Calculated properties

Compound & Symmetry & System & Method & Remark & Result \\
\hline
a free-standing (100) film of 6 cation layers cut from polar orthorhombic (Pca21) Hf0.5Zr0.5O2 & - & polar axis c, Hf and Zr in alternate planes, with 1 × (O replaced by 2 F) on each face per 26 Å² cell & one-shot HSE06 on r2SCAN+rVV10 orbitals and geometries & not checked against measurements; the bare film is only metastable & surface reaction energy for HF on the bare film, per O swapped for 2 F with H$_{2}$O eliminated (negative if downhill) -2.422 eV; shift in bulk-based ionization potential from the bare-slab value (averaged over both surfaces) 0.33 eV \\
hydroxylated β-Ga$_{2}$O$_{3}$ substrate, (010) face, OH site density 5.8 nm^-2 (terminal) and 5.8 nm^-2 (bridging) & - & reaction O-InMe(dmp)* + H2O → O-In(OH)(dmp)* + CH4 (co-reactant's ligand exchange; following O-H* + InMe2(dmp) → O-InMe(dmp)* + CH4; the grafted In is bonded to two OH of the surface; dmp = 3-dimethylaminopropyl), cell cross-section 1.37 nm² parallel to the surface & transition-state theory on RPBE//r2SCAN+rVV10 & r2SCAN+rVV10 missed its lab check on barriers; a higher saddle may lie on the way; the barrier may be largely the molecule's release from another site & lg(r/s⁻¹) per free surface site, gas → TS, 1 Torr, 100 °C -17.0; lg(r/s⁻¹) per free surface site, gas → TS, 1 Torr, 200 °C -13.2; lg(r/s⁻¹) per free surface site, gas → TS, 1 Torr, 300 °C -10.7; lg(r/s⁻¹) per free surface site, gas → TS, 1 Torr, 400 °C -8.9 \\
Ta substituting for Al near the a-Al$_{2}$O$_{3}$/a-InGaZnO$_{4}$ interface & - & 0.4 Å into the amorphous Al2O3 from interface 2, at a site bonded to 4 O, Fermi level at the VBM of amorphous InGaZnO4, against bcc Ta and fcc Al & HSE06 & one site in one model; includes a wider rearrangement of the stack; not converged with the cell's size; a hybrid's energy for a metal is a doubtful reference; not checked against measurements & formation energy for a defect charge of +2 -4.82 eV \\
amorphous indium zinc oxide with an atomic In:Zn ratio of 5:1 & - & In atom (bonded to 6 O at 2.08 to 2.29 Å), quenched sample no. 6, free of defects & HSE06 on r2SCAN geometries & such values missed their lab check, which had only other elements; a learned potential made the glass & ¹¹⁵In quadrupolar coupling constant C_Q -243 MHz \\
bixbyite O$_{3}$Y$_{2}$ & - & fluorine substitutional on oxygen next to an aluminum substitutional on yttrium (FO–AlY), most stable geometry for each charge state & DD-r2SCAN & not checked against measurements & relaxation volume in charge state -1 with the Fermi level at the valence band maximum 1.5 Å3; relaxation volume for q = -1, E$_{F}$ at the CBM -3.1 Å3; lowest (most negative or least positive) strain derivative of the formation energy among defect orientations, (001) biaxial tension, charge state -1, Fermi level at the valence band maximum -33 meV/%; (dE_f/dε_∥)_max over orientations, (001) biaxial strain, tension positive, q = -1, E$_{F}$ = E$_{VBM}$ 5 meV/%; dE_f/dε for uniaxial stress ∥ [110] (ε > 0 in tension, q = -1, E$_{F}$ = E$_{VBM}$, min. over orientations) -73 meV/%; max. dE_f/dε over orientations (uniaxial stress ∥ [110], tensile ε > 0, q = -1, E$_{F}$ = E$_{VBM}$) 68 meV/% \\
SiI$_{2}$OCH(CH$_{3}$)$_{2}$ adsorbate on the Si/Ti-terminated Ti$_{5}$Si$_{3}$(0001) facet & - & - & rev-vdW-DF2 & the program warned about an electronic state; some starts fell apart, so it may be short-lived & q$_{ads}$ (Bader) -0.83 e; change in work function due to adsorption of one adsorbate per 1.44 nm² -0.43 eV; top harmonic vibrational frequency of the adsorbed species 3022 cm⁻¹ \\
interstitial hydrogen in the Σ5 (310)[001] symmetrical tilt grain boundary of face-centred cubic Cu & - & 40-site bicrystal, 3.6 Å wide at its narrowest, GBs every 12 Å, one H atom per 0.20 nm² of GB, strained along the GB normal at 0 K with lateral lattice constants fixed, ε = 0 at the pristine bicrystal length, positive = tensile & PBEsol & not fully relaxed & σ$_{n}$ at ε = 18% 11.7 GPa; σ$_{n}$ at ε = 21% 11.5 GPa; σ$_{n}$ at ε = 24% 11.8 GPa \\
free-standing 2H-MoTe$_{2}$ monolayer with Pb at the Te site & - & - & rev-vdW-DF2 & such values missed their lab check & double acceptor level (1-/2-) above E$_{v}$ 1.45 eV; double acceptor level (1-/2-) below E$_{c}$ -0.34 eV; charge-state transition energy E(-1/-2) on the absolute vacuum scale -3.63 eV \\
gaseous PO2I & - & name: iododioxophosphorus & binary-encounter-Bethe (BEB) theory on Hartree-Fock orbitals with an ωB97M-V threshold & this method missed its lab check & total electron ionization (EI) cross-section maximum 9.09 Å² \\
amorphous gallium zinc oxide with an atomic Ga:Zn ratio of 5:1 & - & Ga atom (bonded to 4 O; 3.82 Å from the defect) at an O vacancy holding two H (charge 0; as two H on metals; the missing O was bonded to 2 Ga and 1 Zn; nearest metals Ga at 1.7 Å, Ga at 1.9 Å, Zn at 2.0 Å, Ga at 3.0 Å and Ga at 3.2 Å) & LAK on r2SCAN geometries & such values missed their lab check; a learned potential made the glass & ⁷¹Ga QCC (C_Q) -12.6 MHz \\
(2×2)-O_fcc/Ir(111) at θ_O = 0.25 & - & Si atom (in C2H7NSi; bonded to H and N, and to O and Ir of the surface) of reacted SiH3(NMe2) (split into C2H7NSi (on Ir and O), H (on Ir) and OH (with O from the slab, with no bond to the surface)), surface coverage 0.98 nm⁻² & PBEsol ΔSCF on r2SCAN+rVV10 geometries & not checked against measurements; other products may be lower & core-level Si 2p3/2 binding-energy shift (relative to Si bonded to 3 H and N in gaseous SiH3(NMe2), after adding the adsorbate-free surface's work function) -0.69 eV \\
wurtzite AlN & P6$_{3}$mc & tantalum substitutional on aluminum (TaAl), spin state with total moment 1 μB for defect charge +1 and 2 μB for defect charge 0 & HISS + one-dimensional multiphonon theory with HSE06 coupling & the carrier changes its orbital on the way; other routes probably dominate; depends on where the coupling is taken; such values missed their lab check badly, and real capture can be far faster & electron-capture cross section of the +1 charge state at room temperature, direct multiphonon process 3e-20 cm² \\
the aqueous half-reaction [TiOF(H2O)4]⁺ + e⁻ ⇌ [TiF(OH)2(H2O)3] & - & - & PBE0-D3(BJ)/SMD//B3LYP-D4 with no outer waters and a literature proton hydration energy & the same calculation in ωB97M-V/SMD missed its lab check; the method's mean absolute error on like measurements is 0.38 V & standard electrode potential relative to the standard hydrogen electrode (SHE) -0.48 V \\
CW & P-6m2 & germanium substitutional on tungsten (GeW) & PBEsol on r2SCAN geometries & not checked against measurements & defect formation energy of dissolved Ge, chemical potentials fixed by bulk Ge and bulk W 5.39 eV \\
MoP & P-6m2 & Mg in solid solution, chemical potentials bounded by the elemental phases or spontaneous vacancy formation, competing compounds not considered & r²SCAN & this method missed its lab check; this route is in doubt & equilibrium activation energy for diffusion by the Mo vacancy mechanism, relative to its most stable site (Mo-rich limit) 6.03 eV; equilibrium E$_{a}$ for Mo-vacancy-assisted diffusion from the ground-state site, P-rich 4.62 eV \\
low-density a-InGaZnO$_{4}$ model with ρ = 5.53 g·cm⁻³ & - & In atom (neighbours O at 2.09, 2.13, 2.16, 2.23, 2.26 and 2.51 Å; nearest metal Ga at 3.12 Å; 3.73 Å from the defect) at an O vacancy holding one H (charge 0; as H on metal; the missing O was bonded to 1 In, 1 Ga and 1 Zn; nearest metals Ga at 1.7 Å, Zn at 2.2 Å, In at 2.6 Å, Zn at 3.1 Å and Zn at 3.5 Å) & HSE06 on r2SCAN geometries & a learned potential made the glass; this form is never the stable one in HSE06 & s-orbital spin population in the atom's PAW sphere 0.002 electrons; spin-up minus spin-down p occupancy of the atom's PAW sphere 0.000 electrons; d contribution to the atomic spin moment inside the PAW sphere 0.000 electrons \\
m-O$_{2}$Zr & - & missing oxygen atom next to a titanium substitutional on zirconium (VO–TiZr), charge +1, spin 1/2, on the O site with 3 Zr at a mean 2.09 Å, about C1 symmetry, nucleus: O with 1 Ti at 2.09 Å and 3 Zr at 2.16 to 2.30 Å, 2.09 Å from the atom with the most spin & DD-PBE0 on HSE06 geometries & - & ¹⁷O hyperfine coupling (A$_{xx}$ + A$_{yy}$ + A$_{zz}$)/3 2.73 MHz; ¹⁷O anisotropic hfi parameter (A∥ − a)/2 -1.39 MHz; C$_{Q}$(¹⁷O) 1.16 MHz; site spin magnetisation (Voronoi-cell integration) 0.008 electrons \\
amorphous indium zinc oxide with an atomic In:Zn ratio of 1:2 & - & Zn atom (bonded to 4 O; 3.21 Å from the defect) at interstitial H (charge -1; as H on metal; nearest metals Zn at 1.6 Å, Zn at 1.7 Å, Zn at 3.2 Å, Zn at 3.2 Å and Zn at 3.2 Å) & r²SCAN & such values missed their lab check; a learned potential made the glass; usually not the lowest form at this charge & ⁶⁷Zn quadrupolar coupling constant C_Q 17.8 MHz; asymmetry parameter of the nuclear quadrupole interaction 0.18 \\
interstitially incorporated Ti in amorphous Ta$_{4}$N$_{5}$ & - & largest-void insertion with ionic relaxation, mean of the per-site values & PBEsol on r2SCAN geometries & the same calculation in r2SCAN missed its lab check; a learned potential made the glass; some hops end in hardly any well; an estimate, as the glass settled further at some sites; single hops understate the barrier to diffusion & solution energy at the easiest hop's saddle against bulk Ti -0.35 eV \\
Y segregated at the Σ9 (221)[1-10] symmetric tilt grain boundary in bcc Mo & - & 0.89 nm² per solute atom & RPBE & the same calculation in r2SCAN missed its lab check & solute segregation energy to the lowest-energy site from a substitutional site in bulk Mo (negative if bound) -2.42 eV \\
HF$_{2}$⁻-mediated aqueous cleavage, with NH$_{4}$⁺, of the Si-Si bond of SiH(OH)-Si on a cage edge, in a ten-atom silicon cluster model capped with H mimicking a (100) face & - & 3 extra explicit H2O, [preassociated etchant] = 1 M, associative mechanism & ωB97M-V/SMD//B3LYP-D4 & this method missed its lab check & ΔG of the reactant complex vs. separated reactants (25 °C) 20.6 kJ mol⁻¹; ΔG‡(TS1) relative to separated reactants (Si–F formation + 2 H transfers, 25 °C) 51.1 kJ mol⁻¹; Gibbs free energy of the first intermediate (adduct) relative to the separated reactants at 25 °C 40.6 kJ mol⁻¹; G$_{rel}$ of the second TS (Si–Si bond rupture, 25 °C, zero at the isolated reactants) 61.6 kJ mol⁻¹; Gibbs energy of the 2nd intermediate with respect to the infinitely separated reactants at 25 °C (bond ruptured, new group attached to the centre) 48.1 kJ mol⁻¹; G(TS3, 2 H transfers) − ΣG(isolated reactants) at 25 °C 55.4 kJ mol⁻¹ \\
SiClCH3 on (010)-oriented NiSi with a mixed Ni/Si terminating layer (crystal axes chosen so that b < a < c) & - & - & r2SCAN+rVV10//rev-vdW-DF2 & the same calculation in rev-vdW-DF2 missed its lab check & formation energy ΔE$_{f}$ with respect to gaseous CH$_{4}$, SiH$_{4}$, HCl and H$_{2}$ -2.04 eV \\
Ar at the coincidence-site interface joining Mo(110) to TiN(001) & - & solute coverage 1 atom per 0.84 nm², 12:10 coincidence cell, 26.2° rotation, TiN strained -1.9% and -4.1% & r²SCAN & this method missed its lab check; an idealized interface, with no sites tried inside the TiN; the fracture surfaces are metastable & free-surface minus interface segregation energy per solute atom (Rice-Wang, negative = embrittling), with the solute on the Mo fracture surface -5.14 eV; change in the Griffith work of interfacial separation due to the solute (solute on the Mo fracture surface) -0.98 J m⁻² \\
gadolinium- and tantalum-doped TiO$_{2}$ anatase (1 Gd and 1 Ta in place of titanium in 16 formula units) & - & energetically preferred among sampled configurations, mechanically free, P1 structure & r2SCAN+rVV10 & not checked against measurements; 4f levels left out & O character of the VBM 0.96; CBM Ti fraction 0.95 \\